Simulation summary

When the (100) surface of monoclinic Mo4Re (C2/m, No. 12) (19.1 Å film) is calculated with DFT-PBE, the DOS within ~0.2 eV of E_F is 0.837 states/eV per atom. We ran DFT-PBE on a neutral Cs interstitial in Cs2AgCrCl6 (P-3m1) (30-atom cell, from the pure elements) and found that its defect formation enthalpy ΔH_f is -0.71 eV. We ran DFT-PBEsol on N-site O (O_N) in hexagonal ordered W0.5Mo0.5N (P63/mmc, No. 194) (1 in 16) and found that its cell parameter a is 2.839 Å, its unit-cell edge length c is 11.40 Å, its avg. dopant–NN distance (6 neighbors) is 2.228 Å and its change in average atomic volume is 0.425 %. We ran rev-vdW-DF2 on hexagonal TaMoS4 (P-6m2, No. 187) and found that its DOS within ~0.4 eV of E_F is 0.334 states/eV per atom.